First-principles data

AlCl4 on η2-CuAl(001) with mixed Al/Cu termination (cell axes ordered b < c < a)
functional: RPBE//rev-vdW-DF2
remark: the same calculation in rev-vdW-DF2 missed its lab check; some starts fell apart, so it may be short-lived
formation energy (against Al(s), HCl(g) and H2(g)): -5.23 eV

CH2CH2I adsorbed on Ru(0001) precovered with 9.8 O per nm², 1.02 nm² cell
functional: optB88-vdW//rev-vdW-DF2
remark: the same calculation in rev-vdW-DF2 missed its lab check on clean surfaces
formation energy (against CH4(g), HI(g) and H2(g)): 0.86 eV

Si(CH$_{3}$)$_{2}$(CHCH$_{2}$) adsorbed on θ-CuAl$_{2}$(101) (Al/Cu-terminated)
functional: RPBE//rev-vdW-DF2
remark: the same calculation in rev-vdW-DF2 missed its lab check
formation energy (against CH4(g), SiH4(g) and H2(g)): 3.64 eV

O interstitial close to the Si(001)/HfSiO$_{4}$ interface, 7.8 Å into the Si from interface 2, the lower (001) face of Si against HfSiO4, bonded to 2 Si at charge 0, Fermi level at the VBM of Si, against O2 molecules
functional: DFT-HSE06
remark: one site in one model; not converged with the cell's size; not checked against measurements
formation energy (charge 0): -2.76 eV

Rh(Me-amd)(CO) adsorbed on Si-terminated MnP-type RhSi(011) (axes b < a < c) precovered with 15.2 Si per nm², 1.58 nm² cell, Me-amd: N,N'-dimethylacetamidinate
functional: rev-vdW-DF2
remark: this method missed its lab check on clean surfaces; the surface itself rearranges; an adsorbed state may be short-lived
formation energy (against Rh(s), CH4(g), NH3(g), H2O(g) and H2(g)): 3.19 eV
change in adsorption energy from the clean surface (positive if weaker): -0.73 eV

SiH$_{2}$N(C(CH$_{3}$)(NCH$_{3}$))(CH$_{3}$) at the Co/Si-terminated CoSi$_{2}$(110) surface
functional: RPBE//rev-vdW-DF2
remark: the same calculation in rev-vdW-DF2 missed its lab check
formation energy (against CH4(g), NH3(g), SiH4(g) and H2(g)): 4.75 eV

Zn replacing Al near the interface of an amorphous Al$_{2}$O$_{3}$ layer on amorphous InGaZn$_{4}$O$_{7}$, 0.1 Å into the amorphous Al2O3 from interface 2, at a site bonded to 4 O, Fermi level at the VBM of amorphous InGaZn4O7, against hcp Zn and fcc Al
functional: DFT-HSE06
remark: one site in one model; a hybrid's energy for a metal is a doubtful reference; not checked against measurements
formation energy (charge 0): 6.36 eV
formation energy (charge -1): 7.18 eV

H interstitial in amorphous In-Ga-Zn-O (In:Ga:Zn = 1:3:2), mean over sites, Fermi level at the conduction band minimum, against ½H2
functional: HISS
remark: a learned potential made the glass; not checked against measurements
formation energy (charge +1): 0.02 eV

hydrogen interstitial (H_i) in the vicinity of the Al$_{2}$O$_{3}$–4H-SiC(0001) interface, 0.4 Å into the amorphous Al2O3 from interface 2, the C face, (000-1), of 4H-SiC against Al2O3, bonded to 1 C at charge +1, bonded to 1 C at charge -1, Fermi level at the VBM of 4H-SiC, against H2 molecules
functional: HISS
remark: one site in one model; includes a wider rearrangement of the stack; not checked against measurements
formation energy (charge -1): -0.08 eV

CH$_{2}$NCHCH on Al-terminated Ni$_{2}$Al$_{3}$(10-11)
functional: rev-vdW-DF2
remark: this method missed its lab check
formation energy (against CH4(g), NH3(g) and H2(g)): 2.46 eV

SiH$_{2}$I on Si-terminated Mo$_{3}$Si(110) with 7.4 Br atoms per nm² preadsorbed, 1.35 nm² cell
functional: optB88-vdW//rev-vdW-DF2
remark: the same calculation in rev-vdW-DF2 missed its lab check on clean surfaces; the layer rearranges into a higher form than its reference, and a lower one may exist
formation energy (against SiH4(g), HI(g) and H2(g)): -0.36 eV

H_i near the interfaces of the Hf$_{0.5}$Zr$_{0.5}$O$_{2}$/SiO$_{2}$/Si(001) stack, 0.7 Å into the amorphous SiO2 from interface 2, the first interface of SiO2 with Hf0.5Zr0.5O2, bonded to 1 O at charge +1, bonded to 1 Hf at charge -1, Fermi level at the VBM of Si, against H2 molecules
functional: HISS
remark: one site in one model; the H stays a proton, with its electrons on the stack's own atoms; not checked against measurements
formation energy (charge 0): 2.18 eV

an Al vacancy near the interface of pseudomorphic Al0.5Ga0.5N on GaN(0001), 1.0 Å into the Al0.5Ga0.5N from interface 2, the N face, (000-1), of GaN against Al0.5Ga0.5N, at a site bonded to 4 N, Fermi level at the VBM of GaN, against fcc Al
functional: DFT-r2SCAN
remark: one site in one model; the defect moves or rebonds away from this site; not converged with the cell's size; not checked against measurements
formation energy (charge +4): 9.87 eV
formation energy (charge +3): 9.34 eV

an O vacancy near the interface of amorphous La2O3 on amorphous SiO2, 0.8 Å into the amorphous La2O3 from interface 2, at a site bonded to 3 La + 1 Si, Fermi level at the VBM of amorphous La2O3, against O2 molecules
functional: DFT-HSE06
remark: one site in one model; not checked against measurements
formation energy (charge 0): 5.69 eV

SiH$_{3}$SiH$_{2}$* on Si/Ti-terminated Ti$_{5}$Si$_{3}$(0001)
functional: RPBE//rev-vdW-DF2
remark: the same calculation in rev-vdW-DF2 missed its lab check; the program warned about an electronic state
formation energy (against SiH4(g) and H2(g)): -1.52 eV

COH on Al-terminated NiAl(100)
functional: RPBE//rev-vdW-DF2
remark: the same calculation in rev-vdW-DF2 missed its lab check; some starts fell apart, so it may be short-lived
formation energy (against CH4(g), H2O(g) and H2(g)): 2.13 eV

H* on Mo(321) with 3.6 pre-adsorbed N(CH$_{3}$)$_{2}$* per nm², 1.11 nm² cell
functional: r2SCAN+rVV10//rev-vdW-DF2
remark: the same calculation in rev-vdW-DF2 missed its lab check on clean surfaces
formation energy (against H2(g)): -0.97 eV
change in adsorption energy from the clean surface (positive if weaker): -0.08 eV

oxygen interstitial close to the amorphous Al$_{2}$O$_{3}$/amorphous InGaZnO$_{4}$ interface, 3.0 Å into the amorphous InGaZnO4 from interface 2, bonded to 1 In + 1 O + 1 Zn at charge 0, bonded to 1 Al + 2 In + 1 Zn at charge -2, Fermi level at the VBM of amorphous InGaZnO4, against O2 molecules
functional: DFT-r2SCAN
remark: one site in one model; not converged with the cell's size; its depth differs with its charge; not checked against measurements
formation energy (charge -1): 1.62 eV

CH$_{2}$OH adsorbed on the Rh(100) surface
functional: rev-vdW-DF2
remark: this method missed its lab check
formation energy (against CH4(g), H2O(g) and H2(g)): 0.79 eV

cyclo[C(CH3)(NCH3)N(CH3)SiH] adsorbed on Ni(111)
functional: optB88-vdW//rev-vdW-DF2
remark: the same calculation in rev-vdW-DF2 missed its lab check; some starts fell apart, so it may be short-lived
formation energy (against CH4(g), NH3(g), SiH4(g) and H2(g)): 2.85 eV

near-interface oxygen vacancy in a-La$_{2}$O$_{3}$/a-HfO$_{2}$, 2.3 Å into the amorphous La2O3 from interface 1, at a site bonded to 4 La, Fermi level at the VBM of amorphous La2O3, against O2 molecules
functional: DFT-r2SCAN
remark: one site in one model; includes a wider rearrangement of the stack; not checked against measurements
formation energy (charge +1): 3.07 eV

Ni(CH2CHCH2)Cp adsorbed on Ni-terminated δ-Ni2Si(100) (axes b < a < c) precovered with 13.4 Si per nm², 1.05 nm² cell
functional: rev-vdW-DF2
remark: this method missed its lab check on clean surfaces
formation energy (against Ni(CH2CHCH2)Cp(g)): -2.26 eV

missing O atom near the SiO$_{2}$-on-4H-SiC interface on the polar faces (model 3), 2.7 Å into the amorphous SiO2 from interface 1, the Si face, (0001), of 4H-SiC against SiO2, at a site bonded to 2 Si, Fermi level at the VBM of 4H-SiC, against O2 molecules
functional: DFT-r2SCAN
remark: one site in one model; not checked against measurements
formation energy (charge +2): 4.95 eV
formation energy (charge +1): 5.62 eV
formation energy (charge 0): 5.40 eV

interstitial F in amorphous Ga-Zn oxide (Ga:Zn = 5:1), mean over sites, Fermi level at the conduction band minimum, against ½F2
functional: DFT-HSE06
remark: a learned potential made the glass; not checked against measurements
formation energy (charge -1): -3.62 eV

SiF$_{2}$N(CH$_{3}$)$_{2}$ on the Si-terminated ZrSi$_{2}$(021) surface (axes c < a < b)
functional: r2SCAN+rVV10//rev-vdW-DF2
remark: the same calculation in rev-vdW-DF2 missed its lab check
formation energy (against CH4(g), NH3(g), SiH4(g), HF(g) and H2(g)): -2.37 eV

H adatom on H-precovered (16.1 per nm²), Al-terminated RuAl(100), 1.61 nm² cell
functional: RPBE//rev-vdW-DF2
remark: the same calculation in rev-vdW-DF2 missed its lab check on clean surfaces; the layer rearranges into a higher form than its reference, and a lower one may exist
formation energy (against H2(g)): -0.16 eV

fluorine interstitial (F_i) in amorphous In-Zn oxide with In:Zn = 1:1, at a site where it rests at charge -1 as a fluoride ion, with F bonded to Zn at 2.06 Å, In at 2.12 Å, Fermi level at the conduction band minimum, against ½F2
functional: HISS
remark: a learned potential made the glass; not checked against measurements; one site in one model; includes a lasting rearrangement of the glass
formation energy (charge -1): -3.99 eV

interstitial H near the interface of SiO2 on relaxed Si0.25Ge0.75(001), 8.7 Å into the Si0.25Ge0.75 from interface 1, bonded to 1 Ge + 1 Si at charge +1, bonded to 1 Si at charge -1, Fermi level at the VBM of Si0.25Ge0.75, against H2 molecules
functional: HISS
remark: one site in one model; its depth differs with its charge; not checked against measurements
formation energy (charge +1): 1.01 eV
formation energy (charge -1): 2.30 eV

self-trapped holes (a peroxide at charge +2) in amorphous Ga-Zn oxide (Ga:Zn = 1:5), on atoms within a few Å of an O site at the top of the valence band, originally bonded to Zn at 1.90 Å, Zn at 1.98 Å, Zn at 1.98 Å, Zn at 2.01 Å, Fermi level at the conduction band minimum, against the perfect film
functional: DFT-r2SCAN
remark: a learned potential made the glass; not checked against measurements, and a related check on crystals missed; a single hole may be bound too weakly; one site in one model; includes a lasting rearrangement of the glass; the holes would rather be in the valence band
formation energy (charge +1): 1.49 eV

SiF* on Si-terminated HfSi(210) (cell axes b < c < a)
functional: RPBE//rev-vdW-DF2
remark: the same calculation in rev-vdW-DF2 missed its lab check; some starts fell apart, so it may be short-lived
formation energy (against HF(g), SiH4(g) and H2(g)): -0.67 eV

an In vacancy near the interface of Al2O3 on In-terminated InP(001), 1.2 Å into the InP from interface 1, the upper cation-terminated (001) face of InP against Al2O3, at a site bonded to 2 O + 2 P, Fermi level at the VBM of InP, against tetragonal In
functional: DFT-r2SCAN
remark: one site in one model; includes a wider rearrangement of the stack; not converged with the cell's size; not checked against measurements
formation energy (charge +1): 1.57 eV

oxygen interstitial close to the amorphous HfO$_{2}$/amorphous InGaZnO$_{4}$ interface, 0.0 Å into the amorphous HfO2 from interface 1, bonded to 2 O at charge +2, bonded to 1 Ga + 1 Hf + 1 Zn at charge -2, Fermi level at the VBM of amorphous InGaZnO4, against O2 molecules
functional: HISS
remark: one site in one model; not checked against measurements
formation energy (charge +1): -1.15 eV